First-principles data

We ran r²SCAN+rVV10//rev-vdW-DF2 on MoO(OH)I$_{2}$* + H* -> MoOI$_{2}$* + H$_{2}$O* on Mo (110) (remark: this method puts whole depositions too far uphill) and found that its ΔE of reaction with adsorbates at infinite separation is 1.31 eV.
When the reaction Ru(dmbd)(CO)* → Ru(CO)* + dmbd* on Ru(10-15) (dmbd: 2,3-dimethylbutadiene) is calculated with optB88-vdW//rev-vdW-DF2 (remark: this method puts whole depositions too far uphill), the ΔE of reaction with adsorbates at infinite separation is -0.30 eV.